First-principles data

HfCu (space group Cm) by DFT-PBEsol → average volume per atom 16.4 Å³ per atom